Computed values

r²SCAN+rVV10 predicts that the (0001) surface of Sc3SnN2 (P63/mmc) has a surface energy γ of 2.2 J/m2.

r2SCAN gives the (101) facet of C₄Hf₂Ti₃ (C2/m) a surface energy γ of 2.1 J/m2.

r2SCAN gives the (011) surface of TiV2Mo (Immm) a surface energy γ of 2.5 J/m2.

r2SCAN gives the (001) facet of Ag₂ScSn (P4/mmm) a surface energy γ of 0.9 J/m2.

r²SCAN+rVV10 predicts that the (001) facet of Td-tantalum iridium tetratelluride has a surface energy γ of 0.2 J/m2.

r²SCAN+rVV10 predicts that the (221) facet of cubic zirconium oxide sulfide has a surface energy γ of 1.2 J/m2.

r2SCAN gives the (100) surface of PbTi3O7 (P21/m) a surface energy γ of 0.6 J/m2.

r2SCAN gives the (001) surface of Ta2Ni3 (P4/nmm) (no spin) a surface energy γ of 2.6 J/m2.